First-principles data

crystal	system	functional	ionisation energy [eV]
GaTe	two-dimensional (2D) nanosheet	PBE	5.06